According to DFT (r2SCAN), AlCu2InO4 (P2/m) (+0.5% isotropic strain within the (100) plane) has a mean atomic volume of 11.8 A^3/atom.
According to PBEsol+D3, C20H10N2 (P-1) (P = 4.5 GPa) has a conduction-band effective mass of 2.17 m₀.